Calculated properties

rVV10 predicts that ordered In0.5Ga0.5S0.25Se0.75 [Pm, #6] has a G_Hill of 15.73 GPa, a Young's modulus (Voigt–Reuss–Hill average) of 40.00 GPa and a Poisson's ratio (Voigt–Reuss–Hill average) of 0.271.